First-principles data

1. Sb substituting for Si at the coincidence interface of tetragonal MoSi2(110) with Ti-terminated TiN(111), one solute atom per 0.71 nm², matched at 4:9 surface cells, rotated by 0.1°, TiN strained by 0.9% and 0.6%: RPBE (remark: not checked against measurements; an idealized interface, with no sites tried inside the TiN) minimum segregation energy over all sites, relative to a substitutional site in bulk MoSi2 (negative if bound) -0.48 eV
2. Cu substituting for Si at the (114)[1-10] symmetric tilt grain boundary in C11b MoSi2, one solute atom per 0.81 nm²: RPBE (remark: not checked against measurements) minimum segregation energy over all sites, relative to a substitutional site in bulk MoSi2 (negative if bound) -1.16 eV